{"compound": "intermediate state in Si-Ge bond cleavage by HF(aq) in SiGe modeled as the cluster Si(GeH3)(OH)2-GeH3", "system": "1 further explicit water, etchant at 1 mol/L, associative path; at this point: adduct", "method": "ωB97M-V/SMD//B3LYP-D4", "Wiberg bond index of the Si–Ge bond to the leaving group": 0.91, "charge of the central Si in Knizia's intrinsic atomic orbital scheme [e]": 1.22, "IAO-derived partial atomic charge on the Ge being displaced [e]": 0.16, "Wiberg bond index of the newly formed Si–F bond": 0.44}
{"compound": "TS2 of H2O2-mediated oxidation of the Si-Ge bond in the Si(OH)3-Ge(SiH3)3 cluster (SiGe model) in aqueous solution", "system": "3 further explicit waters, etchant at 1 mol/L, multistep oxidation; at this point: Ge-O forms, Si-Ge breaks, O-O breaks and 2 H transfers", "method": "ωB97M-V/SMD//B3LYP-D4", "Wiberg bond index of the Si–Ge bond to the leaving group": 0.55, "charge of the central Si in Knizia's intrinsic atomic orbital scheme [e]": 1.70, "IAO-derived partial atomic charge on the Ge being displaced [e]": -0.39}
{"compound": "the second intermediate in the aqueous oxidation of the Si-Ge bond of SiH(OH)2-GeH3 (a cluster model of SiGe) by H2SO5", "system": "3 further explicit waters, etchant at 1 mol/L, its parts already together, multistep oxidation; at this point: adduct", "method": "ωB97M-V/SMD//B3LYP-D4", "Wiberg bond index of the Si–Ge bond to the leaving group": 0.90, "charge of the central Si in Knizia's intrinsic atomic orbital scheme [e]": 1.22, "IAO-derived partial atomic charge on the Ge being displaced [e]": 0.19}
{"compound": "second transition state of Si-Ge bond rupture in SiH(OH)2-GeH3, modelling SiGe, by HF2⁻(aq) with NH4⁺(aq)", "system": "3 further explicit waters, etchant at 1 mol/L, its parts already together, associative path; at this point: Si-Ge breaks", "method": "ωB97M-V/SMD//B3LYP-D4", "Wiberg bond index of the Si–Ge bond to the leaving group": 0.32, "charge of the central Si in Knizia's intrinsic atomic orbital scheme [e]": 1.61, "IAO-derived partial atomic charge on the Ge being displaced [e]": -0.31}